First-principles data

When Co4Ni4N in I4/mmm (+3.6% uniaxial strain along [001], other dimensions held) is calculated with DFT (PBEsol), the mean NN distance is 2.003 Å, the distance from nickel to the closest atom in its first coordination shell is 1.910 Å and the largest Ni–ligand distance in the first coordination shell is 2.567 Å. We ran r²SCAN+rVV10 on HfSnSSe3 in Pm (keeping the SnTiSSe3 lattice) and found that its mean NN distance is 2.599 Å and its mean distance between the hafnium site and the 6 closest atoms is 2.624 Å.